Simulation summary

Q: What does DFT (r2SCAN) give for NbRu2Si2Zr [No. 6] (+2% biaxial strain in the (010) plane, other dimensions held)?
A: The N(E) within ~0.4 eV of EF is 0.620 states/eV per atom, the E(ε) − E(0) is 17.76 meV atom⁻¹ and the half-trace of the in-plane stress tensor (compression negative) is 8.982 GPa.